[r2SCAN+rVV10] amorphous Si3N4 with 4.3 NH2 and 4.3 NH per nm², WF6 adsorbed on a full inhibitor layer of acetylacetone (enol) (bound by Hacac + NH2* → C5H7O2* + NH3; 3.4 per nm²), less one molecule per cell,, 1.16 nm² cell (remark: one patch of a glass that a learned potential made; the slab has a lower form): shortest distance from the molecule's F to the surface's H = 2.31 Å, height of the precursor's W above the undisturbed layer's top heavy atom = 0.0 Å, net Bader charge of the adsorbed molecule = -0.07 e
[r2SCAN+rVV10] non-crystalline Al2O3 with 7.2 surface OH groups per square nanometer, MoOF4 adsorbed on a full inhibitor layer of (dimethylamino)trimethylsilane (bound by SiMe3(NMe2) + H* → SiC3H9* + C2H7N; 2.7 per nm²), 1.11 nm² cell (remark: one patch of a glass that a learned potential made; the slab has a lower form): shortest distance from the molecule's F to the surface's H = 1.77 Å, shortest distance from the molecule's F to the surface's Al = 1.98 Å, height of the precursor's Mo above the undisturbed layer's top heavy atom = -2.3 Å, net Bader charge of the adsorbed molecule = -0.14 e
[r2SCAN+rVV10] TiN(111) + 1 ML O (next-layer N sites) + 1/3 ML H (on O), WF6 adsorbed, 0.93 nm² cell (remark: crowded by its periodic images; the adsorbed molecule is an ion): shortest distance from the molecule's F to the surface's H = 1.84 Å, elongation of the molecule's most stretched W-F bond on adsorption = 3 %, net Bader charge of the adsorbed molecule = -0.50 e